Calculated properties

[SevenNet-l3i5 (machine-learned potential)] yttrium lutetium scandium oxide (Y2LuScO6) (#187): Voigt–Reuss–Hill shear modulus = 64.30 GPa, isotropic Young's modulus in the Voigt–Reuss–Hill (VRH) scheme = 168.2 GPa, C11 = 242.6 GPa, C12 = 128.7 GPa, C13 = 96.37 GPa, C33 = 199.9 GPa